Computed values

| formula | space group | system | functional | bond length B-C (the shortest at the defect) [Å] | net spin moment [μB] |
|---|---|---|---|---|---|
| 4H-SiC | P63mc | B on Si's site next to interstitial C, 4H polytype, charge 0, Cs symmetry | r²SCAN | 1.458 | 1 |